Simulation summary

Task: estimate the PBEsol result for Re diffusion along the symmetric tilt grain boundary of hcp Ru with boundary plane (11-22) and tilt axis [1-100] (remark: the same calculation in r2SCAN missed its lab check).
Answer: activation energy for diffusion along [1-100] (including any defect formation energy) 4.71 eV, activation energy for diffusion along [11-2-3] (including any defect formation energy) 3.77 eV, activation energy in the easiest direction minus the bulk value -1.83 eV and difference between grain-boundary and bulk activation energies plus segregation energy (lowest-barrier direction) -1.88 eV

Task: estimate the RPBE result for diffusive transport of platinum along the Ir(111)/TiN(111) coincidence interface (TiN terminated by Ti) (matched at 16:13 surface cells, rotated by 13.9°, TiN strained by 0.8% and 0.8%) (remark: the same calculation in r2SCAN missed its lab check; an idealized interface; metastable, as the host can rebuild around the defect).
Answer: activation energy for diffusion along [-101] (including any defect formation energy) 3.33 eV, activation energy for diffusion along [1-21] (including any defect formation energy) 3.33 eV, activation energy in the easiest direction minus the bulk value -0.57 eV and difference between grain-boundary and bulk activation energies plus segregation energy (lowest-barrier direction) -0.93 eV